Crystal & Space group & Case & Theory & Remark & Result \\
\hline
barium cobalt germanide (BaCoGe) & P4/nmm & - & r2SCAN & - & mean atomic volume 26.9 A^3/atom \\
barium tantalum arsenide (Ba2TaAs3) & - & (100) slab, ca. 13 Å thick, in the ordered crystal's own setting, outermost As sites occupied by Bi & PBEsol & - & mean distance to the closest neighbouring atom 2.827 angstrom; z_max − z_min of the atomic positions 11.47 angstrom; shortest interatomic distance between a substituted site and the remainder of the film 2.952 angstrom \\
Ca4LaSe5 & I4/mmm & (100) surface, 8.3 Å film & PBEsol & doubtful & electronic DOS in a window of about ±0.2 eV centered on the Fermi energy 0.282 states/eV per atom \\
Fe5Ir intermetallic & Cmmm & (100) facet, 8.1 Å thin film & HSE06 & - & total magnetic moment per atom 2.61 μB/atom \\
Zr2IrCo3 intermetallic & R-3m & neutral vacant Co site, supercell of 24 atoms & PBEsol & - & electronic DOS in a window of about ±0.4 eV centered on the Fermi energy 1.242 states/eV per atom \\
WCo5Al4 intermetallic & P4/mmm & (110) facet, 5.9 Å thin film & r2SCAN & - & mean distance to the closest neighbouring atom 2.426 angstrom; z_max − z_min of the slab's atomic positions 4.216 angstrom; minimum distance between any two atoms 2.388 angstrom \\
Ti4Al3 intermetallic & Cmmm & neutral vacant Al site, supercell of 28 atoms & PBEsol & - & electronic DOS in a window of about ±0.4 eV centered on the Fermi energy 0.782 states/eV per atom \\
beryllium gallium aluminum selenide (BeGaAlSe4) & I-4 & neutral vacant Be site, supercell of 56 atoms & HSE06 & - & average nearest-neighbor outward relaxation at the defect site -0.217 angstrom; maximum host-atom displacement 0.703 angstrom \\